tetragonal Sn2LaRbO6 in P4/mmm, tetragonal, biaxially strained by -0.75% in the (100) plane | DFT (PBEsol) | elastic strain energy 1.807 meV per atom | mean in-plane stress (negative in compression) -2.595 GPa
TiMnGa2 in Cmmm, +2.25% biaxial strain in the (001) plane, other dimensions held | DFT (PBEsol) (remark: doubtful) | elastic strain energy 11.19 meV per atom
monoclinic NiPd2CoGe4 in Pm, monoclinic, biaxially strained by +2% in the (001) plane | MACE-MPA-0 (machine-learned potential) | elastic strain energy 6.139 meV per atom | mean in-plane stress (negative in compression) 3.224 GPa
zinc-blende GaAs in F-43m, +1% uniaxial strain along [111] | GFN1-xTB (tight binding) | elastic strain energy 0.671 meV per atom | σ (uniaxial, tension positive) 0.898 GPa
tetragonal Ga2NP in P-4m2, tetragonal, under uniaxial strain of -3.6% in the [100] direction, other dimensions fixed | DFT (PBE) | elastic strain energy 14.46 meV per atom | σ (uniaxial, tension positive) -8.350 GPa
trigonal TiSiC2 in P3m1, trigonal, uniaxial strain ∥ [1-100]: +1.5% | DFT (PBE) | elastic strain energy 2.149 meV per atom | σ (uniaxial, tension positive) 4.207 GPa
monoclinic AlGaIn4Sb6 in Cm, monoclinic, uniaxial strain ∥ [100]: +3% | PET-OMat-S+D3(BJ) (machine-learned potential) | elastic strain energy 3.389 meV per atom | σ (uniaxial, tension positive) 1.147 GPa
TiNiCu in I4mm, +2% uniaxial strain along [110] | EAM (force field) (remark: doubtful: it relaxed to a cell whose proportions differ from the given one's by over 8%) | elastic strain energy 1.780 meV per atom | σ (uniaxial, tension positive) 2.209 GPa
monoclinic Ni3PdGe4 in Pm, monoclinic, -2.4% biaxial strain in (010), no Poisson relaxation | PET-OMat-S (machine-learned potential) | elastic strain energy 15.25 meV per atom | mean in-plane stress (negative in compression) -7.470 GPa
hexagonal AgCo in P-6m2, hexagonal, biaxially strained by -2% in the (11-20) plane | DFT (PBEsol) (remark: doubtful) | elastic strain energy 8.554 meV per atom
SiO2 in P6422, +1.5% uniaxial strain along [1-100] | PET-OMAD-S (machine-learned potential) | elastic strain energy 1.194 meV per atom | σ (uniaxial, tension positive) 1.845 GPa
tetragonal ZrHf3O8 in P-4m2, tetragonal, biaxially strained by +3% in the (100) plane | DFT (PBEsol) | elastic strain energy 15.91 meV per atom | mean in-plane stress (negative in compression) 7.367 GPa
tetragonal GaInSc3N5 in I4mm, tetragonal, uniaxial strain ∥ [001]: -0.5% | DFT (PBEsol) | elastic strain energy 0.280 meV per atom | σ (uniaxial, tension positive) -1.384 GPa
HgZnS2 in P3m1, -1.2% biaxial strain in the (0001) plane | Stillinger-Weber (force field) | elastic strain energy 2.696 meV per atom | mean in-plane stress (negative in compression) -1.607 GPa
cubic K2SeBr6 in Fm-3m, cubic, under uniaxial strain of +1% in the [110] direction, other dimensions fixed | PET-OMat-S (machine-learned potential) | elastic strain energy 0.149 meV per atom | σ (uniaxial, tension positive) 0.146 GPa
rock-salt ZrN, uniaxial strain ∥ [111]: +3% | PET-OMat-S (machine-learned potential) | elastic strain energy 8.864 meV per atom | σ (uniaxial, tension positive) 8.005 GPa
trigonal ZnCdSeTe in P3m1, trigonal, biaxially strained by -0.5% in the (0001) plane | DFT (PBE) | elastic strain energy 0.351 meV per atom | mean in-plane stress (negative in compression) -0.377 GPa
monoclinic ZrHfO4 in P21/m, monoclinic, sheared by +4.5% between the [100] and [010] axes | DFT (PBE) | elastic strain energy 3.972 meV per atom | stress in shear 2.432 GPa
monoclinic NiPtGeSi in Pm, monoclinic, biaxially strained by +1% in the (100) plane | PET-OMat-S (machine-learned potential) | elastic strain energy 1.414 meV per atom | mean in-plane stress (negative in compression) 1.512 GPa
cubic SnCs2I6 in Fm-3m, cubic, uniaxial strain ∥ [111]: -1% | WC | elastic strain energy 0.364 meV per atom | σ (uniaxial, tension positive) -0.295 GPa
rhombohedral AlInO3 in R32, rhombohedral, biaxially strained by -0.8% in the (11-20) plane | DFT (PBEsol) | elastic strain energy 1.522 meV per atom | mean in-plane stress (negative in compression) -2.655 GPa
orthorhombic Cu3Zn2Ca in Cmmm, orthorhombic, uniaxial strain ∥ [100]: +3% | r2SCAN meta-GGA (remark: doubtful) | elastic strain energy 3.184 meV per atom
PtSnSe4, two-dimensional crystal, +2.4% in-plane uniaxial strain perpendicular to the shortest lattice vector, other dimensions fixed | DFT-LDA | elastic strain energy 4.702 meV per atom | in-plane uniaxial stress (+ tensile, − compressive) 1.680 N/m
monoclinic Zn3S2Se in Cc, monoclinic, uniaxial strain ∥ [100]: -1.6% | PET-OMat-S (machine-learned potential) | elastic strain energy 1.429 meV per atom | σ (uniaxial, tension positive) -1.343 GPa